compound  system  theory  remark  Fermi level above E<sub>V</sub> at which the stable charge state changes between 0 and -1, with -2% biaxial strain in the (001) plane [eV]
zircon-type HfSiO<sub>4</sub>  fluorine substitutional on oxygen adjacent to silicon on the hafnium site, ground-state configuration in each charge state  HSE06 hybrid DFT  the supercell may bias an open shell's anisotropy; it may have changed its form; not checked against measurements  5.479